free-standing wurtzite (P6_3mc) AlN(0001) slab with 7 cation layers, 2×2 cell of 33 Å², terminated by 3 OH⁻ (positive face) and 3 H⁺ (negative face), with 1 Al replaced by Lu in the surface cation layer at the negative face | r²SCAN+rVV10 (remark: this method missed its lab check) | segregation energy of lutetium relative to the middle of the film, negative if favourable: 0.137 eV per Lu